Simulation summary

rhombohedral HS₂Ta (R3m, No. 160); SCAN; harmonic mean of the directional hole effective masses 0.793 mₑ
TiN (P-6m2); RPA@PBEsol (remark: doubtful: it includes the strain energy of another functional's geometry); total energy with respect to the NaCl-type structure 358.9 meV/atom